DFT results

[r2SCAN] AlInMg(1 0 0) in P4/nmm, #129, 6.2 Å film (remark: doubtful): DOS within ~0.2 eV of EF = 0.387 states/eV per atom